First-principles data

We ran r2SCAN+rVV10 on monoclinic ScDy4S7 (C2/m) and found that its incompressibility is 89 GPa.
We ran r2SCAN+rVV10 on trigonal HgTe2 (P3_221) and found that its incompressibility is 21 GPa.
When SiSe (Cmc21) is calculated with r2SCAN+D4, the incompressibility is 28 GPa.
When cubic Os6La4O19 (I23) is calculated with r2SCAN, the incompressibility is 144 GPa.
When rhombohedral MoTiC2 (R-3m) is calculated with r2SCAN, the incompressibility is 310 GPa.
We ran r2SCAN+rVV10 on tetragonal AgCuLi4Sb2 (I-42d) and found that its incompressibility is 55 GPa.
When YbCuZn2 (Cmcm) is calculated with r2SCAN, the incompressibility is 73 GPa.
We ran r2SCAN on triclinic Ta2Zr3Hf2ZnO16 (P1) and found that its incompressibility is 204 GPa.
We ran r2SCAN on monoclinic Ti2Mg15O14NF4 (P2/m) and found that its incompressibility is 145 GPa.
We ran r2SCAN+rVV10 on SnTaS2 (P63/mmc) and found that its incompressibility is 84 GPa.
When monoclinic TiAl9Cu5S20 (Cm) is calculated with r2SCAN, the incompressibility is 94 GPa.
We ran r2SCAN on monoclinic SnSiTe2 (Cm) and found that its incompressibility is 31 GPa.